Simulation summary

| Formula | Symmetry | Theory | Heat of formation [eV atom⁻¹] |
|---|---|---|---|
| cesium pentatitanate | C2/m, monoclinic | r²SCAN | -3.1 |
| bismuth antimonate | P2$_{1}$/c, monoclinic | r2SCAN+rVV10 | -1.6 |
| BiMgO$_{3}$ | R3, rhombohedral | r²SCAN | -1.8 |
| ordered ZnTe$_{0.25}$Se$_{0.75}$ | R3m, rhombohedral | r2SCAN+rVV10 | -0.7 |
| ordered Mg$_{0.8}$Hg$_{0.2}$ | I4/m, tetragonal | r²SCAN | -0.1 |
| Co$_{8}$InB$_{15}$O$_{32}$ | P1, triclinic | r2SCAN+U | -2.2 |
| AgAl$_{2}$ | I4/mcm, tetragonal | r²SCAN | 0.1 |
| KSnAs | P6$_{3}$mc, hexagonal | r2SCAN+rVV10 | -0.5 |
| Cu$_{3}$In$_{3}$O$_{8}$ | C2/m, monoclinic | r²SCAN | -1.2 |
| Au$_{8}$NbO$_{4}$(AsO$_{4}$)$_{7}$ | C2, monoclinic | r²SCAN | -0.9 |
| YCrB$_{4}$ | Pbam, orthorhombic | r²SCAN | -0.7 |
| Sr$_{2}$MgAg$_{2}$ | P4/mbm, tetragonal | r²SCAN | -0.2 |
| Zn$_{15}$PtO$_{16}$ | Cm, monoclinic | r²SCAN | -1.5 |
| AuSi$_{29}$N$_{40}$ | P1, triclinic | r²SCAN | -1.1 |
| monoclinic copper niobate | - | HSE06 | -2.3 |
| CaTi$_{3}$O$_{7}$ | Pnma, orthorhombic | r2SCAN+U | -3.3 |